Calculated properties

When monoclinic Y₂HfSiO₇ (Cm, No. 8) is calculated with DFT-PBEsol, the theoretical smallest direct gap is 4.754 eV.
We ran DFT-PBEsol on willemite-II silicon nitride (I-43d, No. 220) (-1% (001) biaxial strain) and found that its density is 3.493 g/cm³, its mean distance to the nearest neighbour is 1.742 Å, its shortest distance from N to its first shell of neighbours is 1.741 Å, its longest distance from N to its first shell of neighbours is 1.744 Å and its strain normal to the (001) plane is 1.104 %. When unstrained Si3N4 (P63/m) is measured, the density is 3.2 g/cm³ (ceramic, hot-pressed, >95% Si3N4).
When rhombohedral Mn₂ZrTiO₆ (R3, No. 146) is calculated with rigid-ion Morse (force field) (remark: not the ground state; without LO-TO splitting), the highest zone-center phonon frequency is 783 cm-1.
When ScInN2 (R-3m) (-1.2% uniaxial strain along [1-100]) is calculated with DFT-PBE, the energy relative to the unstrained cell is 1.760 meV/atom and the uniaxial stress, positive in tension is -3.670 GPa.